Simulation summary

Task: estimate the DFT-HSE06 result for Ba3HfO5 in P4/ncc.
Answer: theoretical direct band gap 4.13 eV

Task: estimate the DFT-HSE06 result for AgZn2AlSe3S in Cm.
Answer: theoretical direct band gap 2.46 eV